Si(001)-2×1 with adsorbed H on all spectator sites, gain peak (mostly the symmetric Ge-H stretch of GeH3 bonded to Ge) in the infrared difference spectrum (after less before, reacting groups only, field normal to the surface, 20 cm-1 line width) of the step Ge2H6(g) → GeH3* + GeH3* (at neighbouring atoms of two dimers in one row (bare Ge and bare Ge)), cell area 2.4 nm² by r2SCAN+rVV10 (remark: the product may have lower forms) => harmonic wavenumber 2121 cm^-1
InGaZnO4 [P2/m, No. 10], pair made of Al at the Ga position and Sn at the Ga position (Al_Ga–Sn_Ga), host with row-type Ga–Zn order, defect in charge state q = +1 by r²SCAN => Bader atomic charge at a single O site (distance to defect centre: 0.9 Å) -1.41 e, Bader atomic charge at a single O site (distance to defect centre: 2.4 Å) -1.44 e, Bader atomic charge at a single O site (distance to defect centre: 2.5 Å) -1.41 e, net Bader charge of one oxygen atom located 2.6 Å from the center of the defect, for the lower-valued of 2 kinds of site there -1.36 e, 2-atom average QTAIM charge for the higher-valued of 2 kinds of O site 2.6 Å from the defect centre -1.29 e, Bader atomic charge at a single O site (distance to defect centre: 2.7 Å) -1.30 e
alpha-quartz SiO2, pair made of C at the O position and C at the Si position (C_O–C_Si), charge +1, spin 1/2, about C1 symmetry, nucleus: O with 1 C at 1.28 Å and 1 Si at 1.71 Å, 2.41 Å from the atom with the most spin by PBEsol on HSE06 geometries => isotropic ¹⁷O HFCC -3.67 MHz, anisotropic ¹⁷O hyperfine coupling constant b (A∥ = a + 2b) -10.2 MHz, nuclear quadrupole coupling constant of ¹⁷O -7.87 MHz, spin density integrated over the atom's Voronoi cell 0.055 electrons
amorphous HfO2 surface with an OH density of 6.7 nm⁻², reaction [C4H9N]H* + Hf(NMe2)4 → [C4H9N]Hf(NMe2)3* + HNMe2 (Hf(NMe2)4 = tetrakis(dimethylamido)hafnium) at a full inhibitor layer of butylamine (bound by BuNH2 + OH* → C4H10N* + H2O; 4.2 per nm²), 1.19 nm² supercell by optB88-vdW//r2SCAN+rVV10 (remark: not checked against measurements; one patch of a glass that a learned potential made) => transition-state energy relative to the separated reactants 1.33 eV, activation energy E_a referenced to the adsorbed state 2.36 eV, adsorbed-product state energy with respect to the isolated reactants 0.40 eV, reaction energy from the separated reactants to the separated products 0.20 eV
alpha-Al2O3, V_Al, in the q = -3 charge state by r²SCAN (remark: a lower structure may have been missed; this charge state may not be the stable one) => distance of the 3 nearest-neighbour O atoms from the vacant lattice site 2.01 angstrom, separation between the vacant lattice site and each of its 4th to 6th nearest oxygen atoms 2.13 angstrom
SiH3SiHSiH3 adsorbed on Ru/Si-terminated CsCl-type RuSi(110) precovered with 1.2 dmbd per nm², 1.7 nm² cell, dmbd: 2,3-dimethylbutadiene by rev-vdW-DF2 (remark: this method missed its lab check on clean surfaces; a bond is so stretched that an adsorbate may be little more than its pieces; an adsorbed state may be short-lived) => formation energy relative to SiH4(g) and H2(g) -2.67 eV
a free-standing (10-10) film of 6 cation layers cut from wurtzite (P63mc) AlN, bare by r2SCAN+rVV10 (remark: not checked against measurements) => layer-averaged bond length for cation layer 1 (layer 1 outermost, both faces averaged) 1.840 angstrom, layer-averaged bond length for cation layer 2 (layer 1 outermost, both faces averaged) 1.888 angstrom, layer-averaged bond length for cation layer 3 (layer 1 outermost, both faces averaged) 1.888 angstrom
CH3C(CH)CH2 on Mo(110) by rev-vdW-DF2 (remark: this method missed its lab check) => formation energy relative to CH4(g) and H2(g) 1.84 eV
reaction NiCp2(g) + 2 SiH4(g) → NiSi2(s) + 1/2 CpH(g) + 15/4 C2H4(g) by rev-vdW-DF2 (remark: this method missed its lab check, putting depositions too far uphill) => reaction energy (electronic) -2.52 eV, ΔG at 200 °C with each gas at 1 bar -3.09 eV, ΔG at 300 °C with each gas at 1 bar -3.31 eV, ΔG at 400 °C with each gas at 1 bar -3.51 eV
cubic BAs, H at the As position (H_As), charge state 0, optimized geometry with off-center H, 1E20 defects/cc by r2SCAN + T-matrix and Boltzmann transport (remark: this method missed its lab check) => mean phonon-defect scattering rate at 1.5 THz (mass perturbation only) 0.20 ns⁻¹, mean phonon-defect scattering rate at 2 THz (mass perturbation only) 0.59 ns⁻¹, mean phonon-defect scattering rate at 3 THz (mass perturbation only) 2.7 ns⁻¹, mean phonon-defect scattering rate at 4 THz (mass perturbation only) 8.3 ns⁻¹, mean phonon-defect scattering rate at 6 THz (mass perturbation only) 40 ns⁻¹, mean phonon-defect scattering rate at 8 THz (mass perturbation only) 65 ns⁻¹
hydroxylated monoclinic ZrO2 (-111) facet with 4.5 μ-OH groups per nm², C atom (in C5HF6O2; bonded to O and 2 C; one of 2 alike) of reacted hexafluoroacetylacetone (enol) (split into C5HF6O2 (on Zr) and H (on O)), adsorbed at an areal density of 0.75/nm² by PBEsol ΔSCF on r2SCAN+rVV10 geometries (remark: its lab check passed, but had no case like this; other products may be lower; less sure, as electrons probably drifted into a level that the hole pulls down) => carbon 1s ionisation energy referred to the adsorbate-free surface's vacuum level after calibration against a single measured line 292.54 eV
Ru [P63/mmc, No. 194], 1/3[-1-123](11-22) slip by LDA on r2SCAN geometries (remark: not checked against measurements) => unstable SFE with out-of-plane relaxation only 2713 mJ/m²
palladium impurity at the CSL Σ5 (210)[001] symmetric tilt boundary in fcc copper, most open Cu substitutional site, solute coverage 1/0.86 nm⁻² by r²SCAN (remark: this method missed its lab check) => ΔE_seg (bulk Cu substitutional reference, negative = exothermic segregation) -0.35 eV
β-Si3N4 [P63/m, No. 176], pair made of C at the Si position and P at the Si position (C_Si–P_Si), charge +1, Cs symmetry, local vibrational mode: the 5th highest of 5, in a phonon gap by r²SCAN => fraction of the mode's kinetic energy on one N atom 1.54 Å from the defect P atom 0.24, kinetic energy fraction of the mode localized on a Si atom near the defect 0.20, fractional contribution of the defect's phosphorus atom to the kinetic energy of the mode 0.13, fractional contribution to the mode's kinetic energy from the larger contributor of 2 nitrogen atoms 1.69 Å from the defect's phosphorus 0.07, kinetic energy distribution (KED) fraction for the more weakly contributing of 2 N atoms located 1.69 Å from the defect P 0.06, fractional contribution to the mode's kinetic energy from the larger contributor of 2 nitrogen atoms 1.41 Å from the defect's carbon 0.02
ZnO, pair made of Cu at the Zn position and In at the Zn position (Cu_Zn–In_Zn), charge 0, atom: O with 2 Zn at 1.96 Å, 1 In at 2.03 Å and 1 Cu at 2.24 Å, 2.0 Å from the defect by r²SCAN => ground-state Bader charge of O -1.24 e, change in O Bader charge relative to the perfect crystal 0.03 e